We ran DFT-r2SCAN on monoclinic Ti2Nb3Al4 (C2/m, monoclinic) and found that its absorption cross section per unit volume of a small sphere in water from 400 to 700 nm is 13 μm²/μm³ and its absorption cross section per unit volume of a small sphere in water from 700 to 1350 nm is 4.3 μm²/μm³.
When orthorhombic PdSi2 (Cmce, orthorhombic) is calculated with DFT-r2SCAN, the absorption cross section per unit volume of a small sphere in water from 400 to 700 nm is 11 μm²/μm³ and the absorption cross section per unit volume of a small sphere in water from 700 to 1350 nm is 6.4 μm²/μm³.
We ran DFT-r2SCAN on orthorhombic Y6Ni2Rh (Immm, orthorhombic) and found that its absorption cross section per unit volume of a small sphere in water from 400 to 700 nm is 17 μm²/μm³ and its absorption cross section per unit volume of a small sphere in water from 700 to 1350 nm is 5.1 μm²/μm³.
We ran r²SCAN+rVV10 on tetragonal La4Bi2N (I4/mmm, tetragonal) and found that its absorption cross section per unit volume of a small sphere in water from 400 to 700 nm is 13 μm²/μm³ and its absorption cross section per unit volume of a small sphere in water from 700 to 1350 nm is 11 μm²/μm³.
We ran DFT-r2SCAN on tetragonal Pd5Au4Zn (P4/mmm, tetragonal) and found that its absorption cross section per unit volume of a small sphere in water from 400 to 700 nm is 20 μm²/μm³ and its absorption cross section per unit volume of a small sphere in water from 700 to 1350 nm is 5.4 μm²/μm³.
When cubic FeRuIrSi (F-43m, cubic) is calculated with DFT-r2SCAN, the absorption cross section per unit volume of a small sphere in water from 400 to 700 nm is 7.9 μm²/μm³ and the absorption cross section per unit volume of a small sphere in water from 700 to 1350 nm is 4.0 μm²/μm³.
When hexagonal SrPdPt3B (P6/mmm, hexagonal) is calculated with DFT-r2SCAN, the absorption cross section per unit volume of a small sphere in water from 400 to 700 nm is 17 μm²/μm³ and the absorption cross section per unit volume of a small sphere in water from 700 to 1350 nm is 5.0 μm²/μm³.
We ran DFT-r2SCAN on cubic Rh7Zn (Fm-3m, cubic) and found that its absorption cross section per unit volume of a small sphere in water from 400 to 700 nm is 9.3 μm²/μm³ and its absorption cross section per unit volume of a small sphere in water from 700 to 1350 nm is 1.5 μm²/μm³.